Computed values

ordered Mg<sub>0.5</sub>Cd<sub>0.5</sub>Se<sub>0.75</sub>Te<sub>0.25</sub> [C2, monoclinic] by DFT (r2SCAN) => unit-cell parameter a 13.73 Å, b 6.152 Å, lattice parameter c 6.151 Å, D<sub>calc</sub> 4.552 g cm⁻³, mean distance to the closest neighbouring atom 2.620 Å, β (conventional cell) 116.4 °